{"compound": "LiTlNpCl5", "space_group": "C2/c", "method": "r2SCAN+rVV10", "Np spin moment magnitude (with SOC) [μ_B]": 3.55}
{"compound": "La₄Bi₂N", "space_group": "I4/mmm, no. 139", "method": "r2SCAN+rVV10", "La spin moment magnitude (with SOC) [μ_B]": 0.12, "total ms (with SOC) [μB per formula unit]": 1.76}
{"compound": "AuBe5-type UPt₅", "method": "r2SCAN meta-GGA", "U spin moment magnitude (with SOC) [μ_B]": 1.43}
{"compound": "TaV₂MoO₆", "space_group": "R3, no. 146", "method": "r2SCAN+U", "V spin moment magnitude (with SOC) [μ_B]": 2.09, "Mo spin moment magnitude (with SOC) [μ_B]": 1.65}
{"compound": "SrCoTaO₅", "space_group": "C2/c, no. 15", "method": "r2SCAN+U", "Co spin moment magnitude (with SOC) [μ_B]": 2.85}
{"compound": "TiTaPd2", "space_group": "P4/mmm", "method": "r2SCAN meta-GGA", "Ti spin moment magnitude (with SOC) [μ_B]": 0.63}
{"compound": "Y₃VPt₁₂", "space_group": "P4/mmm, no. 123", "method": "r2SCAN meta-GGA", "V spin moment magnitude (with SOC) [μ_B]": 1.20, "total ms (with SOC) [μB per formula unit]": 0.51}
{"compound": "Tl2FeSnF6", "space_group": "Pmmn", "method": "r2SCAN+U", "Fe spin moment magnitude (with SOC) [μ_B]": 3.44}
{"compound": "KCuPuBr5", "space_group": "C2/c", "method": "r2SCAN+rVV10", "Pu spin moment magnitude (with SOC) [μ_B]": 4.65, "total ms (with SOC) [μB per formula unit]": 4.85}
{"compound": "VNi₆Ir", "space_group": "Amm2, no. 38", "method": "r2SCAN meta-GGA", "V spin moment magnitude (with SOC) [μ_B]": 0.44, "Ir spin moment magnitude (with SOC) [μ_B]": 0.30, "total ms (with SOC) [μB per formula unit]": 3.00}
{"compound": "americium monotelluride", "space_group": "Fm3̄m, no. 225", "method": "r2SCAN+rVV10", "Am spin moment magnitude (with SOC) [μ_B]": 6.42, "total ms (with SOC) [μB per formula unit]": 6.83}
{"compound": "FeGa₂SnO₆", "space_group": "P1, no. 1", "method": "r2SCAN+U", "Fe spin moment magnitude (with SOC) [μ_B]": 3.41, "total ms (with SOC) [μB per formula unit]": 4.00}
{"compound": "CoIr₄Ga₃", "space_group": "I4/mmm, no. 139", "method": "r2SCAN meta-GGA", "Co spin moment magnitude (with SOC) [μ_B]": 2.01, "total ms (with SOC) [μB per formula unit]": 2.45}
{"compound": "Na₃CeSn₂S₆", "space_group": "C2/m, no. 12", "method": "r2SCAN meta-GGA", "Ce spin moment magnitude (with SOC) [μ_B]": 0.36, "total ms (with SOC) [μB per formula unit]": 0.68}
{"compound": "Mo3FePtN", "space_group": "P213", "method": "r2SCAN meta-GGA", "Fe spin moment magnitude (with SOC) [μ_B]": 2.93, "total ms (with SOC) [μB per formula unit]": 2.60}
{"compound": "RbScPuCl₆", "space_group": "P3̄1c, no. 163", "method": "r2SCAN+U", "Sc spin moment magnitude (with SOC) [μ_B]": 0.23, "Pu spin moment magnitude (with SOC) [μ_B]": 5.09, "total ms (with SOC) [μB per formula unit]": 5.86}
{"compound": "SrAg2PuF8", "space_group": "Pmmm", "method": "r2SCAN meta-GGA", "Pu spin moment magnitude (with SOC) [μ_B]": 3.41}
{"compound": "TiFe₂Ir", "space_group": "F4̄3m, no. 216", "method": "r2SCAN meta-GGA", "Ti spin moment magnitude (with SOC) [μ_B]": 0.47, "Ir spin moment magnitude (with SOC) [μ_B]": 0.49, "total ms (with SOC) [μB per formula unit]": 5.02}
{"compound": "Cs₂NaAmI₆", "space_group": "Fm3̄m, no. 225", "method": "r2SCAN+rVV10", "Am spin moment magnitude (with SOC) [μ_B]": 5.80, "total ms (with SOC) [μB per formula unit]": 5.86}
{"compound": "Ni₂Pt₃", "space_group": "P1̄, no. 2", "method": "r2SCAN meta-GGA", "Ni spin moment magnitude (with SOC) [μ_B]": 0.99, "Pt spin moment magnitude (with SOC) [μ_B]": 0.31, "total ms (with SOC) [μB per formula unit]": 2.74}
{"compound": "Y₂CoIr₃P₄", "space_group": "P4̄m2, no. 115", "method": "r2SCAN meta-GGA", "Co spin moment magnitude (with SOC) [μ_B]": 1.20}
{"compound": "YPu₃N₄", "space_group": "Cmmm, no. 65", "method": "r2SCAN meta-GGA", "Pu spin moment magnitude (with SOC) [μ_B]": 4.04, "N spin moment magnitude (with SOC) [μ_B]": 0.16, "total ms (with SOC) [μB per formula unit]": 13.89}
{"compound": "CaBi₂RuO₈", "space_group": "P2/m, no. 10", "method": "r2SCAN meta-GGA", "Ru spin moment magnitude (with SOC) [μ_B]": 1.33}
{"compound": "VCr₃Ir₁₂", "space_group": "P4/mmm, no. 123", "method": "r2SCAN meta-GGA", "V spin moment magnitude (with SOC) [μ_B]": 0.30, "Cr spin moment magnitude (with SOC) [μ_B]": 2.38, "total ms (with SOC) [μB per formula unit]": 4.47}
{"compound": "PdPt₂Ag", "space_group": "R3̄m, no. 166", "method": "r2SCAN meta-GGA", "Pd spin moment magnitude (with SOC) [μ_B]": 0.33, "total ms (with SOC) [μB per formula unit]": 0.50}
{"compound": "ytterbium orthophosphate", "space_group": "I4₁/a, no. 88", "method": "r2SCAN meta-GGA", "Yb spin moment magnitude (with SOC) [μ_B]": 0.77, "total ms (with SOC) [μB per formula unit]": 0.86}
{"compound": "Ti5TaNb6", "space_group": "Cmmm", "method": "r2SCAN meta-GGA", "Ti spin moment magnitude (with SOC) [μ_B]": 0.89, "Ta spin moment magnitude (with SOC) [μ_B]": 0.23}
{"compound": "HfTiFe₄", "space_group": "P3̄m1, no. 164", "method": "r2SCAN meta-GGA", "Hf spin moment magnitude (with SOC) [μ_B]": 0.54, "Ti spin moment magnitude (with SOC) [μ_B]": 1.09, "Fe spin moment magnitude (with SOC) [μ_B]": 2.51, "total ms (with SOC) [μB per formula unit]": 7.11}
{"compound": "Fe2Pt3Al", "space_group": "Cmmm", "method": "r2SCAN meta-GGA", "Pt spin moment magnitude (with SOC) [μ_B]": 0.27, "total ms (with SOC) [μB per formula unit]": 7.16}
{"compound": "Cs₂Na₂PuS₄", "space_group": "C2/m, no. 12", "method": "r2SCAN+rVV10", "Pu spin moment magnitude (with SOC) [μ_B]": 3.85}
{"compound": "Fr₃CaMn₂F₉", "space_group": "P3̄m1, no. 164", "method": "r2SCAN+U", "Mn spin moment magnitude (with SOC) [μ_B]": 4.31}
{"compound": "Cs2Np2(PO4)F7", "space_group": "P21/c", "method": "r2SCAN+U", "Np spin moment magnitude (with SOC) [μ_B]": 2.46, "total ms (with SOC) [μB per formula unit]": 5.74}